DFT results

## OH-terminated α-cristobalite SiO₂(101) bearing 4.9 single Si–OH groups per square nanometer, C atom (in C2H8NSi; bonded to 3 H and C) of the adsorbed product of the step O-SiH2(NEt2)* → O-SiH2(NHEt)* + CH2=CH2 (earlier: SiH2(NEt2)2 binds at O-H and loses NEt2 as HNEt2), surface concentration Γ = 0.61 nm⁻²
HSE06 ΔSCF on r²SCAN+rVV10 geometries results
remark: its lab check passed, but had no case like this; the product may have lower forms
C 1s XPS binding energy referred to the vacuum level of the surface before adsorption and calibrated to a single measured peak: 290.50 eV

## TaCl₂⁺ + NH₂⁻ channel in the electron-impact ion-pair dissociation of gas-phase TaCl₂(NH₂)
PBE0-D3(BJ)//ωB97X-D3(BJ) results
remark: not checked against measurements; a ground state's spin is unsure
thermochemical threshold at 0 K: 11.55 eV

## H₁₂Si₁₀₈ model of a-Si:H with 10% H, one H2O molecule
transition-state theory on rev-vdW-DF2 on r²SCAN+rVV10 geometries results
remark: not checked against measurements; a learned potential made the glass; for the intact gas, which may also react with the glass; uncertain by an order of magnitude or more; a real film may be far more permeable; in some cells the gas is partly an ion, which semilocal DFT favours, or a lower path may be missing, or what the saddle joins is unconfirmed, or one of the path's saddles is unconfirmed, so the barrier may be too low
log10 permeability in mol/(m s Pa) at 200 °C (dilute-gas limit, median of 5 cells): -42.7
log10 permeability in mol/(m s Pa) at 400 °C (dilute-gas limit, median of 5 cells): -34.7

## LaPt4In (F-43m), r2SCAN structure
HSE06 + Boltzmann transport with a constant relaxation time results
remark: the same calculation in r2SCAN missed its lab check on Hall coefficients for a constant mean free path; the mean Hall coefficient's sign depends on the scattering that is assumed
ordinary Hall effect (OHE) coefficient at 295 K (weak field, negative for electrons): 2.08 ×10⁻¹⁰ m³/C

## Rh (Fm-3m), in tension along [111], other stresses relaxed
RPBE results
remark: not checked against measurements; in r2SCAN an instability sets in before the peak
nominal tensile strain at the stress maximum: 20 %

## amorphous WO3 with 4.1 OH per nm² (a model of tungsten's native oxide), reaction O-[C3H9Si]* + HfCl4 → O-HfCl3* + [C3H9Si]Cl at a full inhibitor layer of (dimethylamino)trimethylsilane (bound by SiMe3(NMe2) + H* → SiC3H9* + C2H7N; 2.7 per nm²), 1.46 nm² cell
ωB97M-V//r²SCAN+rVV10 results
remark: not checked against measurements; one patch of a glass that a learned potential made
reaction energy before product desorption, relative to the separated reactants: 0.47 eV
ΔE_rxn (separated reactants → separated products): 0.02 eV

## wurtzite GaN, H(N) defect, neutral, H relaxed off-center, resembling a vacancy-interstitial pair
r²SCAN results
interatomic distance from H to each of its 2 nearest Ga among the neighbours of H and of its original site: 1.67 Å
H–Ga stretching force constant for the 2 nearest Ga atoms among the neighbors of H and of its initial site: 4.0 eV/Å²
interatomic distance from H to each of its 4 nearest N among the neighbours of H and of its original site: 2.57 Å
H–N stretching force constant for the 4 nearest N atoms among the neighbors of H and of its initial site: 2.4 eV/Å²
hydrogen–gallium separation (3rd closest Ga atom neighbouring H or its initial position): 2.71 Å
radial force constant for the 3rd shortest H–Ga contact (counting Ga atoms neighbouring H or its unrelaxed site): 0.5 eV/Å²

## gas-phase EI fragmentation pathway NbO(NH₂) + e⁻ → Nb(NH₂) + O⁺ + 2e⁻
CCSD(T)//ωB97X-D3(BJ) results
remark: not checked against measurements; a large triples correction
thermochemical threshold at 0 K: 20.96 eV

## ion-pair production in the gas phase (e + CuHCl → CuH⁺ + Cl⁻ + e)
PBE0-D3(BJ)//ωB97X-D3(BJ) results
remark: not checked against measurements
thermochemical threshold at 0 K: 8.40 eV

## the gas-phase ion-pair formation e⁻ + RuH2(CO)2 → RuH2(CO)⁻ + CO⁺ + e⁻
ωB97M-V//ωB97X-D3(BJ) results
remark: not checked against measurements
thermochemical threshold at 0 K: 14.79 eV

## hydrogen-passivated Si₀.₅Ge₀.₅(100)-2×1 surface (one H on each dimer atom), Zn atom (in C2H5Zn; bonded to C, and to Ge of the surface) of reacted ZnEt2 (split into C2H5Zn (on Ge) and C2H5 (on Si)), surface concentration Γ = 0.82 nm⁻²
HSE06 ΔSCF on r²SCAN+rVV10 geometries results
remark: not checked against measurements; one random arrangement of the alloy; other products may be lower
core-level Zn 2p3/2 binding-energy shift (relative to Zn bonded to 2 C in gaseous ZnEt2): -1.17 eV

## TiSi2 (Fddd), Ge on Ti's site at the stacking fault on (001), with a shift of 1/4[110], axes b < a < c
r²SCAN results
QTAIM charge of Ge in the site adjacent to the fault plane: -0.17 e
distance between germanium and its closest atom, for Ge on the site nearest the fault plane: 2.502 Å
Bader charge of Ge far from the fault: -0.09 e
nearest-neighbor distance of Ge far from the fault: 2.521 Å
relaxation volume far from the fault: 6.2 Å³